Calculated properties

Task: estimate the MACE-MPA-0 (machine-learned potential) result for O4SnZr (#65) (-3% (010) biaxial strain).
Answer: lowest zone-centre optic mode frequency (negative when imaginary) 77.29 cm-1

Q: What does DFT-PBE give for a sheet of HfSSe (+3.2% uniaxial strain along a shortest lattice vector, other dimensions held)?
A: The lowest zone-centre optic mode frequency (negative when imaginary) is 98.94 cm-1.

Q: What does SevenNet-0 (machine-learned potential) give for InTe (#225) ((001) biaxial strain, ε∥ = +1%, ε⊥ = 0)?
A: The lowest zone-centre optic mode frequency (negative when imaginary) is 36.77 cm-1.

Q: What does DFT-PBE give for N2TiW (#166) (same cell size and shape as TiNbN2)?
A: The lowest zone-centre optic mode frequency (negative when imaginary) is 97.99 cm-1.

Q: What does MACE-MPA-0 (machine-learned potential) give for ordered LuTa0.5Nb0.5O4 (#3)?
A: The lowest zone-centre optic mode frequency (negative when imaginary) is 83.58 cm-1.

Q: What does PET-OMat-S (machine-learned potential) give for a 2D sheet of GeS (biaxial in-plane strain ε = -0.5%)?
A: The lowest zone-centre optic mode frequency (negative when imaginary) is 86.91 cm-1.

Q: What does LAK give for rock-salt NbC (Fm-3m) (+2.25% biaxial strain in the (001) plane)?
A: The lowest zone-centre optic mode frequency (negative when imaginary) is 428.5 cm-1.

Q: What does PET-OMat-S+D3(BJ) (machine-learned potential) give for Ga8TeSe7 (P3m1)?
A: The lowest zone-centre optic mode frequency (negative when imaginary) is 12.18 cm-1.